First-principles data

Q: What does r2SCAN give for anatase TiO2 (I41/amd) with Ta on 6.25% of the Ti sites (1.8×10²¹ cm⁻³) (periodic array of neutral dopants, at the undoped r2SCAN lattice, no spin-orbit coupling) (remark: not checked against measurements)?
A: The Fermi level above the conduction band edge (undoped host with as many electrons in jellium) is 0.450 eV.

Task: estimate the HSE06 on r²SCAN geometries result for antimony-doped Si3Ge (P-4m2) containing 3.8×10²⁰ cm⁻³ of substitutional Sb_Si (1.04% of that sublattice) (ordered alloy, neutral dopant supercell, mm2 site bonded to 2 Si and 2 Ge, cell not relaxed after doping (undoped r2SCAN lattice), no spin-orbit) (remark: not checked against measurements; another form is close in energy, and other methods may prefer it; the sampled k-points may miss some valleys).
Answer: Fermi level above the conduction band edge (undoped host with as many electrons in jellium) 0.301 eV

Task: estimate the r2SCAN result for P-4m2 Si3Ge with 1.04% of the Si atoms replaced by P (3.8×10²⁰ cm⁻³) (ordered alloy, periodic charge-neutral dopants, site bordering 4 Si, lattice of the undoped alloy from r2SCAN, site point group -42m, no spin-orbit coupling) (remark: not checked against measurements; another form is close in energy, and other methods may prefer it; the sampled k-points may miss some valleys).
Answer: Fermi level above the conduction band edge 0.298 eV

Q: What does TASK on r²SCAN geometries give for H-doped α-Ga2O3 (R-3c) with 2.08% of the O sites substituted (1.3×10²¹ cm⁻³) (periodic dopants in charge state q = 0, undoped lattice parameters from r2SCAN, w/o SOC) (remark: not checked against measurements)?
A: The Fermi level above the conduction band edge (undoped host with as many electrons in rigid bands) is 1.208 eV and the density of states at the Fermi level (undoped host with as many electrons in rigid bands) is 2e+21 per eV per cm³.

Q: What does r2SCAN give for BAs (F-43m) with Sn on 3.12% of the B sites (1.1×10²¹ cm⁻³) (periodic array of neutral dopants, at the undoped r2SCAN lattice, no spin-orbit coupling) (remark: not checked against measurements)?
A: The Fermi level above the conduction band edge (undoped host with as many electrons in rigid bands) is 0.301 eV and the density of states at the Fermi level (undoped host with as many electrons in rigid bands) is 6.7e+21 per eV per cm³.

Q: What does TASK on r²SCAN geometries give for InAlP2 (P-4m2) with Te replacing 3.12% of the P atoms, i.e. 6.8×10²⁰ Te atoms per cm³ (ordered alloy, neutral dopants in a periodic supercell, undoped r2SCAN lattice parameters, without SOC) (remark: not checked against measurements; the sampled k-points may miss some valleys)?
A: The Fermi level above the conduction band edge (undoped host with as many electrons in jellium) is 0.170 eV.

Q: What does r2SCAN give for InAlP2 (P-4m2) with Si on 3.12% of the In sites (3.4×10²⁰ cm⁻³) (ordered alloy, periodic array of neutral dopants, at the undoped r2SCAN lattice, no spin-orbit coupling) (remark: not checked against measurements; the sampled k-points may miss some valleys)?
A: The Fermi level above the conduction band edge is 0.155 eV.

Q: What does TASK on r²SCAN geometries give for MgZnO2 (Pmc21) with Ce on 6.25% of the Zn sites (1.3×10²¹ cm⁻³) (ordered alloy, periodic array of neutral dopants, at the undoped r2SCAN lattice, no spin-orbit coupling) (remark: not checked against measurements)?
A: The Fermi level above the conduction band edge (undoped host with as many electrons in jellium) is 1.032 eV.

Q: What does LAK on r²SCAN geometries give for InGaZnO4 (R3m) with P on 11.1% of the Zn sites (1.4×10²¹ cm⁻³) (crystal with Ga and Zn in separate layers, periodic array of neutral dopants, at the undoped r2SCAN lattice, site symmetry m, no spin-orbit coupling) (remark: not checked against measurements; the host is distorted throughout the cell; another form is close in energy, and other methods may prefer it)?
A: The Fermi level above the conduction band edge is 1.000 eV.

Task: estimate the HSE06 on r²SCAN geometries result for cubic SrTiO3 (Pm-3m) with Sb at 12.5% of the Ti positions and a dopant density of 2.1 × 10²¹ /cm³ (periodic dopants in charge state q = 0, undoped lattice parameters from r2SCAN, w/o SOC) (remark: not checked against measurements; forms that distort the whole host were lower; the Fermi level is uncertain).
Answer: Fermi level above the conduction band edge 0.356 eV